Crystal; Space group; Theory; Result
CuAu₂Zn; P4/mmm; r2SCAN; calculated SOC-corrected band gap 0.00 eV
Zr₂Mn₅B₄; Fmmm; r2SCAN; DOS at EF 0.45 per eV per atom
HfAuGe₂; P4/nmm; r2SCAN; "CIELAB lightness L* 80; CIELAB a* (+ red, − green) 2; b* (CIELAB color) -1; chroma (C*ab) 2"
La₃Zn; Immm; r2SCAN; "Fermi-level DOS projected onto La 5d orbitals (per eV per La atom) 1.04; Fermi-level DOS projected onto La 4f orbitals (per eV per La atom) 0.12; Fermi-level DOS projected onto Zn 3d orbitals (per eV per Zn atom) 0.013"